Calculated properties

Within r²SCAN+U shifted to the HSE06 gap, GaCrSbO$_{6}$ (P4$_{2}$nm, #102) is found to have a calculated absorption edge offset above E$_{g}$ of 0.17 eV, a photon energy at which the direct absorption coefficient reaches 10 μm⁻¹ of 2.80 eV, an α$_{direct}$ at λ = 589 nm of 0.00 per μm and an ideal solar conversion efficiency of a 0.5 micron thick PV cell without phonon-assisted absorption of 14.0 %.
TiPd6Au (P4/mmm) was studied in r2SCAN meta-GGA, where its width of the hyperbolic frequency range equals 0.00 eV and its mean interband ε″ (800–2500 nm) equals 44.
Sc2Zr3Al3 (Pm) was studied in r2SCAN meta-GGA, where its average volume per atom equals 20 Å³ per atom.
Ni$_{4}$Rh (I4/m, #87) was studied in r2SCAN meta-GGA, where its elastic constant C$_{16}$ equals -32.8 GPa.